Compound & Space group & System & Theory & Remark & Result \\
\hline
Sn$_6$AsTe$_3$S$_2$ & C2/m & gallium substitutional on tin (GaSn) (site 1 of 2), 1 in 18 & DFT (PBEsol) & - & substitution energy 0.35 eV \\
NbTeBr3 & P2/c & neutral Br vacancy (site 1 of 3), 40-atom cell & PBEsol+DMFT & - & long-time d-shell moment in the paramagnet (maximum over sites) 0.850 μB; highest instantaneous on-site magnetic moment of the d electrons 1.747 μB \\
ordered Mg$_{0.5}$Hg$_{0.5}$Se & I-42d & (1 1 0)-oriented surface, 10.6 Å film & TASK & - & CBM depth below vacuum 3.65 eV \\
PtIrMg$_4$Si$_2$ & P-6m2 & (11-20)-oriented surface, 6.3 Å film & DFT (LDA) & - & workfunction 3.94 eV \\
Ni$_2$PdCo & R3m & (11-20)-oriented surface, 5.1 Å film & DFT (r2SCAN) & - & total magnetic moment per atom 0.97 Bohr magnetons per atom \\
ordered Ga$_{0.2}$Al$_{0.8}$P$_{0.8}$As$_{0.2}$ & Cm & (0 1 0)-oriented surface, 7.8 Å film & hybrid DFT (HSE06) & - & theoretical direct gap E$_g$,dir 2.251 eV \\
Pt$_3$Fe$_2$ & Fdd2 & (0 1 0)-oriented surface, 12.9 Å film & EAM (force field) & doubtful: the cells may differ in a second way, such as a distortion that only some of them made, so their differences needn't come from the stated change & surface energy σ 2.64 J m⁻² \\
BiSc$_4$Te$_3$ & Cmmm & - & DFT (LDA) & - & average volume per atom 24.2 Å3/atom \\
Ta3Ag & Pm-3n & - & DFT (PBEsol) & - & formation energy per atom 0.22 eV atom⁻¹ \\
ZnHgSe2 & Cm & - & Stillinger-Weber (force field) & - & bulk elastic modulus 58 GPa \\
ScYO$_2$ & R-3m & neutral missing scandium atom (VSc), 28-atom cell & DFT (LDA) & doubtful & M$_{tot}$ per cell 0.215 μB; maximum local spin moment 0.035 μB \\
ScRbO$_2$ & I-42d & titanium substitutional on scandium (TiSc), 1 in 8 & DFT (r2SCAN) & - & lattice constant a 6.014 Å; c 8.287 Å; average distance from the dopant site to its 4 nearest neighbors 1.912 Å; volumetric strain based on volume per atom -1.472 % \\